DFT results

## amorphous InGaZnO4 of low density (4.75 g/cm³), O atom (bonded to 2 In and 1 Ga; 2.72 Å from the defect) at an O vacancy holding one H (charge +1; as H on metal; the missing O was bonded to 1 In, 1 Ga and 1 Zn; nearest metals Zn at 1.8 Å, Ga at 2.2 Å, In at 2.2 Å, Ga at 3.2 Å and Zn at 3.7 Å)
r2SCAN meta-GGA results
remark: not checked against measurements; a learned potential made the glass; without the cell's charged background, about 0.2 eV higher per unit of positive charge; with the core hole its sign may differ
initial-state O 1s core-level binding energy shift relative to the O average in the defect-free film: -0.04 eV
initial-state oxygen 1s core-electron binding energy minus that of the same atom without the defect: -0.13 eV